additional silver atom in the amorphous ZrSiO4 matrix, mean over the most stable site of each cell by r²SCAN (remark: not checked against measurements; a learned potential made the glass; a charge between them is left out, as it didn't stay on the guest) => trap level E_t − E_v (-1/+1) 3.69 eV
adsorbate-free hexagonal-phase La2O3(0001), ordered monolayer of the alcohol C8H18O (R-OH → RO* + H*, R = octyl, H* on a surface anion), 3.74 molecules per square nanometre, with 2 in the computational cell by rev-vdW-DF2 (remark: not checked against measurements; includes a rearrangement of the surface) => monolayer formation energy per molecule from the uncoated substrate and the vapor (negative values favorable) -1.76 eV, area-normalized reaction energy with respect to the uncoated substrate and the vapor (negative values favorable) -6.6 eV/nm²
Ge(111), with one H on each top Ge atom, after replacing 4.8 H per nm² by F, 1.25 nm² cell by r2SCAN+rVV10 (remark: from a provisional projection) => avg. ICOHP (Ge–Ge back bonds, intact), before modification, surface Ge binding 1 added F -5.29 eV, mean ICOHP of the intact Ge–Ge back bonds after modification, for surface Ge bonded to 1 added F -5.41 eV
C in Fd-3m, B on C's site next to interstitial C, charge 0, spin 1/2, about Cs symmetry, nucleus: C with 3 C at 1.53 to 1.55 Å and 1 B at 1.57 Å, 2.29 Å from the atom with the most spin, mean of 2 alike by PBEsol on HSE06 geometries => ¹³C Fermi contact term a 30.5 MHz, dipolar ¹³C hyperfine coupling constant T (A∥ = a_iso + 2T) 3.69 MHz, Voronoi spin population of the atom 0.033 electrons
CuAu-type InGaAs2, As antisite on the Ga site, overall spin moment 1 μB when the defect charge is +1, 0 μB when it is 0 by DD-r2SCAN => trap level E_t − E_v (0/+1) 0.54 eV, trap depth E_c − E_t (0/+1) 0.11 eV
hydrogenated amorphous silicon carbide (SiC:H) with 42% H (modelled as Si40C44H60), reaction Si-H + H2S → Si-SH + H2 of one molecule with one Si-H bond, at one 1.49 Å bond picked for a low product, with the attacked Si bonded to 1 H and 3 C, and the leaving H to 1 Si by transition-state theory on r2SCAN+rVV10 (remark: not checked against measurements; the glass is a bond-switching model; may be several orders of magnitude too high; no tunnelling or back reaction) => decadic logarithm of the rate coefficient in s⁻¹ for a molecule in the site neighbouring the bond at 25 °C -7.9, lg r at 25 °C (reaction frequency r per bond in s⁻¹, gas uptake equilibrated at 1 bar) -28.5
baddeleyite-type HfO2, O vacancy neighboring an Y-for-Hf substitution, O site type: 3 × Hf at mean 2.08 Å, spin polarization 0 μB at q = +1 and 1 μB at q = 0, metastable minimum used for q = 0 by HSE06 (remark: such values missed their lab check) => Franck–Condon relaxation energy in charge state +1 after a vertical transition from charge state 0 1.29 eV, mean number of phonons emitted (Huang–Rhys factor) on relaxing in charge state +1 from the charge 0 geometry 41, ħΩ (charge +1, +1/0 configuration coordinate) 27 meV, Franck–Condon relaxation energy in charge state 0 after a vertical transition from charge state +1 1.31 eV, mean number of phonons emitted (Huang–Rhys factor) on relaxing in charge state 0 from the charge +1 geometry 40, ħΩ (charge 0, +1/0 configuration coordinate) 28 meV
adsorbate-free anatase TiO2(001), etch step CH3Cl(g) → CH3 (on 1 O) + Cl (on 1 Ti), with the surface's Ti-O parted (CH3Cl breaking its C-Cl bond), 1.28 nm² supercell by r2SCAN+rVV10 (remark: the surface is metastable, as it has a lower form) => ZPE(TS) − ZPE(adsorbed state) -0.02 eV, zero-point contribution to the energy of the transition state above the separated reactants 0.02 eV, ZPE correction to E_ads before reaction 0.04 eV, reaction ZPE change, ΔZPE_rxn (product minus separated reactants) 0.04 eV